Computed values

Compound & Symmetry & Theory & Result \\
\hline
Zr3WN6 & Iba2 & r2SCAN & bulk modulus B0 155 GPa \\
monoclinic LaO9Ta3 & P21/m, monoclinic & Boltzmann equation in r2SCAN & coherence fraction κC/(κP + κC) at 300 K from r2SCAN BTE calculations 25.62 %; κL,max/κL,min (r2SCAN, 300 K) 1.51; lattice thermal conductivity along the least conductive direction at 300 K (r2SCAN) 1.20 W/m·K; mean relative phonon linewidth at 300 K (r2SCAN) 3.7 %; lattice thermal conductivity (κxx + κyy + κzz)/3 at 300 K (r2SCAN, BTE) 1.51 W/m·K \\